DFT results

formula; symmetry; system; functional; remark; result
quartz (SiO2); P3221, No. 154; tin substitutional on silicon paired with a silicon-site vacancy (SnSi–VSi), charge 0, atom: O with 1 Si at 1.58 Å and 1 Sn at 1.91 Å, 1.9 Å from the defect; PBEsol ΔSCF on r2SCAN geometries; such values missed their lab check; ΔBE(O 1s) vs. defect-free bulk -1.08 eV
near-interface carbon interstitial in SiO2/4H-SiC(11-20); -; 0.9 Å into the amorphous SiO2 from interface 1, bonded to 1 C + 1 O at charge +2, bonded to 1 O at charge -2; HSE06 hybrid DFT; "one site in one model; includes a wider rearrangement of the stack; the defect moves or rebonds away from this site; not converged with the cell's size; its depth differs with its charge; this method missed its lab check"; "Hubbard U of the defect level, U_eff, with q = 0 as the middle charge state 3.94 eV; Hubbard U of the defect level, U_eff, with q = -1 as the middle charge state -1.19 eV"
tetragonal TiAl3; I4/mmm, No. 139; tungsten substitutional on aluminum (WAl), most stable of the symmetry-inequivalent sites; r2SCAN meta-GGA; -; "q_Bader(W) -1.72 e; W site moment, m(W) 0.0 μB; trace of the relaxation volume tensor -0.4 Å^3; nearest W–Ti separation 2.73 Å; nearest W–Al separation 2.84 Å"
OH-terminated amorphous HfO2 (6.7 OH nm⁻²); -; "reaction [C2H5O]* + MoCl5 → Cl* + [C2H5O]MoCl4 at a full inhibitor layer of ethanol (bound by EtOH + OH* → C2H5O* + H2O; 5.9 per nm²), 1.19 nm² periodic slab model"; r2SCAN+rVV10; "not checked against measurements; an unconfirmed saddle; one patch of a glass that a learned potential made"; "ΔE_TS (vs. separated reactants) 0.37 eV; energy barrier with respect to the adsorbed state 1.06 eV"
surface reaction CHCHC* + O* ⟶ CCHC* + OH* on the Rh(111) slab; -; -; harmonic transition-state theory on optB88-vdW//rev-vdW-DF2; the same calculation in rev-vdW-DF2 missed its lab check on barriers; "log10 of the forward rate constant in s⁻¹ at 200 °C, per site at unit coverages -2.2; log10 of the forward rate constant in s⁻¹ at 300 °C, per site at unit coverages 0.5; log10 of the forward rate constant in s⁻¹ at 400 °C, per site at unit coverages 2.5; log10 k_b (s⁻¹ per site, unit coverages) at 300 °C 5.0"
Cl substituting for Si at the coincidence interface of B20 CoSi(001) with O-terminated α-quartz SiO2(0001); -; one solute atom per 1.54 nm², matched at 8:7 surface cells, rotated by 0°, SiO2 strained by 2.9% and 1.8%; RPBE; "not checked against measurements; an idealized interface, with no sites tried inside the SiO2; the partner has distorted; the host has moments that may be an artifact; the interface was relaxed in a higher electronic state; the solute relaxes over 1 Å off that site"; segregation energy at the most stable site, relative to a substitutional site in bulk CoSi (negative = favorable segregation) -4.36 eV
fluorosilicate glass (SiOF) with 7 atomic percent fluorine (model composition Si36F8O68); -; reaction Si-F + HBr → Si-Br + HF of one molecule with one Si-F bond, at one 1.57 Å bond picked as typical, with the attacked Si bonded to 1 F and 3 O, and the leaving F to 1 Si, in the product; r2SCAN+rVV10; the glass is a bond-switching model; "attacked-Si Bader charge 3.15 e; Bader charge q of the Br from the incoming molecule -0.67 e"
adsorbed cyclo-CH(SiCl3)CHCHCHCH on the Si-terminated (210) surface of TiSi (indexed with b < c < a); -; -; r2SCAN+rVV10//rev-vdW-DF2; the same calculation in rev-vdW-DF2 missed its lab check on binding energies; "harmonic free energy of adsorption at 10 Pa and 200 °C 0.32 eV; harmonic free energy of adsorption at 10 Pa and 300 °C 0.59 eV; harmonic free energy of adsorption at 10 Pa and 400 °C 0.85 eV"